Calculated properties

With r2SCAN+SOC, we obtain for PtPdCuSn (I-4m2, no. 119) a density of electronic states g(E) within roughly 0.2 eV on either side of the Fermi level of 0.329 states/eV per atom and an average Fermi velocity of 8.052 10⁵ m/s.
Calculations on Sr2IrRuFe2Pb4 (C222) with LDA yield a density of electronic states g(E) within roughly 0.2 eV on either side of the Fermi level of 1.107 states/eV per atom, a near-E$_{F}$ spin polarization of -55.72 % and a maximum local spin moment of 2.231 μB.
Calculations on Zr2CuSn (P4/mmm) with LDA yield a density of electronic states g(E) within roughly 0.2 eV on either side of the Fermi level of 0.828 states/eV per atom and an average Fermi velocity of 3.520 10⁵ m/s.
Calculations on TaPdGe2 (P4/nmm) (on the lattice of TaCuGe2) with PBEsol yield a density of electronic states g(E) within roughly 0.2 eV on either side of the Fermi level of 0.486 states/eV per atom.